At the MACE-MPA-0 (machine-learned potential) level, wurtzite cadmium selenide (under uniaxial strain of -2.25% in the [11-20] direction) shows an energy relative to the unstrained structure of 1.779 meV/atom and a longitudinal stress in uniaxial tension (+) or compression (−) of -0.840 GPa.
According to PET-OMat-S (machine-learned potential), zinc selenide (No. 225) ((001) in-plane biaxial strain of +1%) has an energy relative to the unstrained structure of 1.464 meV/atom and an average in-plane stress (σ_xx + σ_yy)/2 (tensile > 0) of 1.221 GPa.
According to r²SCAN+D3(BJ)-ATM, Mo1 O8 Si1 Y2 (No. 82) (+2.4% biaxial strain parallel to (001), zero out-of-plane strain) has an energy relative to the unstrained structure of 16.41 meV/atom and an average in-plane stress (σ_xx + σ_yy)/2 (tensile > 0) of 8.916 GPa.
At the DFT (PBEsol) level, Cd1 Se2 Te2 Zn3 (No. 160) (under uniaxial strain of +1.5% in the [11-20] direction) shows an energy relative to the unstrained structure of 1.017 meV/atom and a longitudinal stress in uniaxial tension (+) or compression (−) of 0.830 GPa.
At the DFT (PBEsol) level, CdAl4As4S (R3m) (+1% biaxial strain in the (10-10) plane, other dimensions held) shows an energy relative to the unstrained structure of 2.371 meV/atom and an average in-plane stress (σ_xx + σ_yy)/2 (tensile > 0) of 1.610 GPa.
According to DFT (PBEsol), Al1 As2 B1 (No. 115) ((001) in-plane biaxial strain of -1.5%) has an energy relative to the unstrained structure of 4.523 meV/atom and an average in-plane stress (σ_xx + σ_yy)/2 (tensile > 0) of -2.764 GPa.
At the PET-OMat-S (machine-learned potential) level, Pt1 V1 (No. 123) ((100) in-plane biaxial strain of +3%) shows an energy relative to the unstrained structure of 39.58 meV/atom and an average in-plane stress (σ_xx + σ_yy)/2 (tensile > 0) of 13.81 GPa.
According to PET-OMAD-S (machine-learned potential), Ga3Al2BAs6 (P3m1) (+0.8% biaxial strain in the (0001) plane) has an energy relative to the unstrained structure of 1.299 meV/atom and an average in-plane stress (σ_xx + σ_yy)/2 (tensile > 0) of 1.207 GPa.
At the PET-OMat-S (machine-learned potential) level, Zr2VAl3 (R-3m) (+1.2% uniaxial strain along [0001]) shows an energy relative to the unstrained structure of 1.096 meV/atom and a longitudinal stress in uniaxial tension (+) or compression (−) of 1.721 GPa.
At the SevenNet-0 (machine-learned potential) level, Al3 As1 In1 Sb3 (No. 8) ((001) in-plane biaxial strain of +2%) shows an energy relative to the unstrained structure of 4.828 meV/atom and an average in-plane stress (σ_xx + σ_yy)/2 (tensile > 0) of 1.290 GPa.
At the PET-OMat-S (machine-learned potential) level, Y2C3N6 (C2/m) (-1.2% biaxial strain in the (001) plane) shows an energy relative to the unstrained structure of 1.858 meV/atom and an average in-plane stress (σ_xx + σ_yy)/2 (tensile > 0) of -1.960 GPa.
At the r²SCAN+rVV10 level, PbTa2O6 (P4/mmm) (+1.5% uniaxial strain along [001]) shows an energy relative to the unstrained structure of 3.016 meV/atom and a longitudinal stress in uniaxial tension (+) or compression (−) of 4.525 GPa.
At the rVV10 level, Al1 Ba1 Ga1 Se4 (No. 125) ((001) in-plane biaxial strain of +1.5%) shows an energy relative to the unstrained structure of 2.402 meV/atom and an average in-plane stress (σ_xx + σ_yy)/2 (tensile > 0) of 0.840 GPa.
At the DFT (PBEsol) level, Co2 Nb1 Si2 Ta1 (No. 115) ((001) in-plane biaxial strain of +1.5%) shows an energy relative to the unstrained structure of 7.887 meV/atom and an average in-plane stress (σ_xx + σ_yy)/2 (tensile > 0) of 5.746 GPa.
At the Tersoff (force field) level, C1 Si3 (No. 115) (+1.6% biaxial strain parallel to (001), zero out-of-plane strain) (remark: doubtful: it relaxed to a cell whose proportions differ from the given one's by over 8%) shows an energy relative to the unstrained structure of 6.022 meV/atom and an average in-plane stress (σ_xx + σ_yy)/2 (tensile > 0) of 4.111 GPa.
At the rVV10 level, γ-indium monoselenide ([1-100]–[11-20] shear strain: +2.25%) shows an energy relative to the unstrained structure of 0.972 meV/atom and a shearing stress (τ) of 0.452 GPa.
According to r2SCAN meta-GGA, Pb3 Se1 Sn1 Te3 (No. 123) ((001) in-plane biaxial strain of +3%) has an energy relative to the unstrained structure of 21.14 meV/atom and an average in-plane stress (σ_xx + σ_yy)/2 (tensile > 0) of 3.143 GPa.
According to r2SCAN meta-GGA, Ca1 Ga3 Li1 Ru1 (No. 160) (+1.5% biaxial strain parallel to (0001), zero out-of-plane strain) (remark: doubtful: two programs disagree under PBEsol) has an energy relative to the unstrained structure of 4.309 meV/atom.
At the DFT (PBEsol) level, Al4 As1 P2 Sb1 (No. 38) ((001) in-plane biaxial strain of +0.75%) shows an energy relative to the unstrained structure of 0.850 meV/atom and an average in-plane stress (σ_xx + σ_yy)/2 (tensile > 0) of 0.793 GPa.
According to MS-B86bl, Ag1 Al1 Se4 Si1 (No. 82) (under uniaxial strain of +2% in the [001] direction, other dimensions fixed) has an energy relative to the unstrained structure of 1.448 meV/atom and a longitudinal stress in uniaxial tension (+) or compression (−) of 0.976 GPa.
According to DFT-LDA, B2 N1 P1 (No. 115) ((110) in-plane biaxial strain of +2.4%) has an energy relative to the unstrained structure of 16.24 meV/atom and an average in-plane stress (σ_xx + σ_yy)/2 (tensile > 0) of 12.56 GPa.
At the PET-MAD-S 1.6 (machine-learned potential) level, Al1 C1 O1 Sc1 (No. 186) (under uniaxial strain of -1.6% in the [1-100] direction) shows an energy relative to the unstrained structure of 2.718 meV/atom and a longitudinal stress in uniaxial tension (+) or compression (−) of -4.813 GPa.
At the PBEsol+D3(BJ) level, BeCd2Te3 (P3m1) (-2.4% biaxial strain in the (0001) plane) shows an energy relative to the unstrained structure of 8.801 meV/atom and an average in-plane stress (σ_xx + σ_yy)/2 (tensile > 0) of -2.014 GPa.
According to DFT (PBEsol), Al1 Cu2 In1 S4 (No. 121) (under uniaxial strain of -4.5% in the [001] direction, other dimensions fixed) has an energy relative to the unstrained structure of 13.75 meV/atom and a longitudinal stress in uniaxial tension (+) or compression (−) of -5.187 GPa.